When Ba on Al's site in Al8SbAs7 (F-43m) (an ordered alloy, on the 16e site with 4 As neighbours at a mean 2.48 Å) is calculated with r2SCAN meta-GGA, the net atomic charge of Ba from Bader analysis, defect charge state 0 is 1.30 e and the net atomic charge of Ba from Bader analysis, defect charge state -1 is 1.31 e.